Compound & Symmetry & System & Theory & Result \\
\hline
ScMnGe & P-62m & (10-10) surface, ending in Sc over Ge & DFT (r2SCAN) & mean surface energy 1.64 J/m²; mean tensile surface stress averaged over directions 0.4 N/m \\
CaS2O6 & #146 & - & r²SCAN+rVV10 & volume 16.6 Å³ per atom \\